Computed values

Q: What does r2SCAN ΔSCF give for a Zn atom (with a share of the trapped electrons; neighbours O at 1.91, 1.96 and 2.37 Å; nearest metal Zn at 2.43 Å; 1.7 Å from the defect) at an O vacancy (charge 0; the missing O was bonded to 4 Zn; nearest metals Zn at 1.6 Å, Zn at 1.7 Å, Zn at 1.8 Å, Zn at 2.5 Å and In at 3.0 Å) in amorphous oxide of In and Zn in the atomic ratio 1:5 (remark: not checked against measurements; a learned potential made the glass; it may ionize in a larger cell)?
A: The core-level Zn 2p binding-energy shift (relative to its element's mean in the defect-free film) is 0.14 eV.

Task: estimate the HSE06 ΔSCF on r2SCAN geometries result for a Zn atom (with a share of the trapped electrons; neighbours O at 1.96, 2.03 and 2.06 Å; nearest metal Zn at 2.40 Å; 1.92 Å from the defect) at an O vacancy holding one H (charge -1; as H on metal; the missing O was bonded to 1 Ga and 3 Zn; nearest metals Zn at 1.8 Å, Zn at 1.9 Å, Zn at 1.9 Å, Ga at 2.3 Å and Zn at 3.2 Å) in amorphous oxide of Ga and Zn in the atomic ratio 1:2 (remark: not checked against measurements; a learned potential made the glass; metals trap two of the electrons, and in HSE06 such forms are almost never as stable as charge +1; without the cell's charged background, about 0.2 eV higher per unit of positive charge).
Answer: core-level Zn 2p binding-energy shift (relative to its element's mean in the defect-free film) -0.27 eV

Q: What does HSE06 ΔSCF on r2SCAN geometries give for the Zn_In-Sn_In complex in bixbyite In2O3 (space group Ia-3, no. 206) (charge 0, on the In site with 6 O at 2.13 to 2.23 Å and the In site with 6 O at 2.18 Å, atom: Zn with 6 O at 2.05 to 2.41 Å, part of the defect) (remark: such values missed their lab check, which had only other elements)?
A: The core-level Zn 2p binding-energy shift (relative to Zn on In's site at charge -1) is 0.53 eV.

Task: estimate the HSE06 ΔSCF on r2SCAN geometries result for Li_Zn in zinc blende ZnSe (charge -1, atom: Zn with 4 Se at 2.41 to 2.47 Å, 4.0 Å from the defect) (remark: such values missed their lab check, which had only other elements).
Answer: core-level Zn 2p binding-energy shift (relative to the perfect crystal) -0.39 eV

Task: estimate the r2SCAN ΔSCF result for a Zn atom (neighbours O at 1.91, 1.95 and 2.04 Å; H at 1.60 Å; nearest metal In at 2.86 Å; 1.6 Å from the defect) at an O vacancy holding one H (charge -1; as H on metal; the missing O was bonded to 3 In and 1 Zn; nearest metals Zn at 1.7 Å, In at 1.9 Å, In at 2.7 Å, Zn at 3.1 Å and In at 3.2 Å) in amorphous In-Ga-Zn-O (In:Ga:Zn = 5:1:6) (remark: not checked against measurements; a learned potential made the glass; metals trap two of the electrons, and in HSE06 such forms are almost never as stable as charge +1; without the cell's charged background, about 0.2 eV higher per unit of positive charge).
Answer: core-level Zn 2p binding-energy shift (relative to its element's mean in the defect-free film) 0.45 eV

Q: What does HSE06 ΔSCF on r2SCAN geometries give for a metal with a share of the trapped electrons at an O vacancy holding one H (charge -1; with two electrons trapped on metals) in amorphous In-Ga-Zn-O (In:Ga:Zn = 1:3:6) (remark: not checked against measurements; a learned potential made the glass; without the cell's charged background, about 0.2 eV higher per unit of positive charge; most sites may ionize in a larger cell; some sites include a lasting rearrangement of the glass; most sites are probably less stable than at charge +1)?
A: The core-level Zn 2p binding-energy shift (relative to its element's mean in the defect-free film, mean over 21 sites where that is Zn) is -0.20 eV, the core-level Zn 2p binding-energy shift (relative to its element's mean in the defect-free film, lowest of 21 sites where that is Zn) is -0.89 eV and the core-level Zn 2p binding-energy shift (relative to its element's mean in the defect-free film, highest of 21 sites where that is Zn) is 0.33 eV.

Task: estimate the HSE06 ΔSCF on r2SCAN geometries result for a Zn atom (neighbours O at 1.92, 2.02 and 2.03 Å; H at 1.64 Å; nearest metal Zn at 2.74 Å; 1.64 Å from the defect) at interstitial H (charge -1; as H on metal; nearest metals Zn at 1.6 Å, Zn at 1.7 Å, Zn at 2.7 Å, In at 2.9 Å and Zn at 3.2 Å) in amorphous oxide of In and Zn in the atomic ratio 1:3 (remark: not checked against measurements; a learned potential made the glass; usually not the lowest form at this charge; includes a lasting rearrangement of the glass; without the cell's charged background, about 0.2 eV higher per unit of positive charge).
Answer: core-level Zn 2p binding-energy shift (relative to its element's mean in the defect-free film) 0.13 eV

Q: What does PBEsol ΔSCF on HSE06 geometries give for a Zn atom (bonded to 4 O at 1.84 to 2.14 Å; 3.5 Å from the defect's centre; 1.6 Å into the amorphous InGaZnO4 from the interface) at an O vacancy with added H (charge +1; 0.1 Å into the amorphous SiO2 from the interface) in a stack of amorphous SiO2 on amorphous InGaZnO4 (model 2) (remark: atoms' shifts narrowly missed their lab check; one small model of the interface; includes a wider rearrangement of the stack)?
A: The core-level Zn 2p binding-energy shift (relative to the same atom without the defect) is 0.42 eV, the initial-state part of the Zn 2p shift (relative to the same atom without the defect) is 0.67 eV and the final-state (screening) part of the Zn 2p shift (relative to the same atom without the defect) is -0.25 eV.

Q: What does r2SCAN ΔSCF give for a Zn atom (neighbours O at 1.92, 1.96, 1.98 and 2.11 Å; nearest metal Ga at 2.69 Å; 3.39 Å from the defect) at interstitial H (charge +1; as a hydroxyl; nearest metals Ga at 2.5 Å, Zn at 2.6 Å, Ga at 3.2 Å, Zn at 3.3 Å and Ga at 3.3 Å) in amorphous oxide of Ga and Zn in the atomic ratio 2:1 (remark: not checked against measurements; a learned potential made the glass; includes a lasting rearrangement of the glass; without the cell's charged background, about 0.2 eV higher per unit of positive charge)?
A: The core-level Zn 2p binding-energy shift (relative to its element's mean in the defect-free film) is 0.08 eV.

Task: estimate the LAK ΔSCF on r2SCAN geometries result for a Zn atom (neighbours O at 1.91, 1.95 and 1.99 Å; H at 1.78 Å; nearest metal Zn at 2.88 Å; 1.78 Å from the defect) at an O vacancy holding one H (charge +1; as H on metal; the missing O was bonded to 4 Zn; nearest metals Zn at 1.6 Å, Zn at 2.0 Å, Zn at 2.1 Å, Zn at 2.9 Å and Zn at 3.5 Å) in amorphous oxide of Ga and Zn in the atomic ratio 1:5 (remark: not checked against measurements; a learned potential made the glass; without the cell's charged background, about 0.2 eV higher per unit of positive charge).
Answer: core-level Zn 2p binding-energy shift (relative to its element's mean in the defect-free film) 0.18 eV

Q: What does HSE06 ΔSCF on r2SCAN geometries give for a Zn atom (neighbours O at 1.93, 1.95 and 2.06 Å; H at 1.61 Å; nearest metal Zn at 2.58 Å; 1.61 Å from the defect) at an O vacancy holding two H (charge 0; as two H on metals; the missing O was bonded to 2 Ga and 1 Zn; nearest metals Ga at 1.7 Å, Ga at 2.9 Å, Ga at 3.1 Å, Zn at 3.6 Å and Ga at 3.7 Å) in amorphous oxide of Ga and Zn in the atomic ratio 1:1 (remark: not checked against measurements; a learned potential made the glass; includes a lasting rearrangement of the glass)?
A: The core-level Zn 2p binding-energy shift (relative to its element's mean in the defect-free film) is -0.07 eV.

Task: estimate the r2SCAN ΔSCF result for a Zn atom (with a share of the trapped electrons; neighbours O at 1.94 and 2.06 Å; nearest metal Zn at 2.50 Å; 1.07 Å from the defect) at an O vacancy with one H 2.9 Å away (charge -1; as H on metal; the missing O was bonded to 4 Zn; the metals nearest to the vacant site are Zn at 1.1 Å, Zn at 1.6 Å, Zn at 2.2 Å, Zn at 3.2 Å and Zn at 3.3 Å) in amorphous In-Ga-Zn oxide (In:Ga:Zn = 1:1:4) (remark: not checked against measurements; a learned potential made the glass; metals trap two of the electrons, and in HSE06 such forms are almost never as stable as charge +1; includes a lasting rearrangement of the glass; without the cell's charged background, about 0.2 eV higher per unit of positive charge).
Answer: core-level Zn 2p binding-energy shift (relative to its element's mean in the defect-free film) 0.37 eV